Simulation summary

At the r2SCAN+rVV10 level, gold zirconium telluride (Au3ZrTe4) (P-43m, cubic) shows a second-order elastic constant C11 of 55.3 GPa, a second-order elastic constant C12 of 21.4 GPa and a second-order elastic constant C44 of 16.0 GPa.
According to DFT (r2SCAN), rhodium platinum germanide (RhPtGe2) (P21/m, monoclinic) has a second-order elastic constant C11 of 335 GPa, a second-order elastic constant C12 of 127 GPa, a second-order elastic constant C13 of 122 GPa, a second-order elastic constant C22 of 241 GPa, a second-order elastic constant C23 of 122 GPa and a second-order elastic constant C33 of 242 GPa.
At the DFT (r2SCAN) level, DyPdGa (Pnma) shows a second-order elastic constant C44 of 44.7 GPa, a second-order elastic constant C55 of 11.5 GPa and a second-order elastic constant C66 of 20.7 GPa.
At the DFT (r2SCAN) level, Sr3P6O6N8 (P-3, trigonal) shows a second-order elastic constant C11 of 220 GPa, a second-order elastic constant C12 of 74.2 GPa, a second-order elastic constant C13 of 36.9 GPa, a second-order elastic constant C33 of 150 GPa, a second-order elastic constant C44 of 46.4 GPa and a second-order elastic constant C14 of 19.9 GPa.
At the DFT (r2SCAN) level, Ca2Cu7Zn3 intermetallic (P2/m, monoclinic) shows a second-order elastic constant C44 of 41.3 GPa, a second-order elastic constant C55 of 38.4 GPa, a second-order elastic constant C66 of 47.2 GPa, a second-order elastic constant C15 of 0.2 GPa, a second-order elastic constant C25 of 2.4 GPa and a second-order elastic constant C35 of 0.7 GPa.
According to DFT (r2SCAN), Sc6Co5Ir (Cmmm) has a second-order elastic constant C11 of 198 GPa, a second-order elastic constant C12 of 75.7 GPa, a second-order elastic constant C13 of 59.8 GPa, a second-order elastic constant C22 of 194 GPa, a second-order elastic constant C23 of 59.6 GPa and a second-order elastic constant C33 of 213 GPa.
According to DFT (r2SCAN), La2Ni4AgSi3 (P-4m2) has a second-order elastic constant C11 of 190 GPa, a second-order elastic constant C12 of 73.2 GPa, a second-order elastic constant C13 of 108 GPa, a second-order elastic constant C33 of 170 GPa, a second-order elastic constant C44 of 49.3 GPa and a second-order elastic constant C66 of 23.0 GPa.
At the DFT (r2SCAN) level, ordered VW0.75Mo0.25 (Pmmm, orthorhombic) shows a second-order elastic constant C11 of 390 GPa, a second-order elastic constant C12 of 184 GPa, a second-order elastic constant C13 of 182 GPa, a second-order elastic constant C22 of 333 GPa, a second-order elastic constant C23 of 242 GPa and a second-order elastic constant C33 of 335 GPa.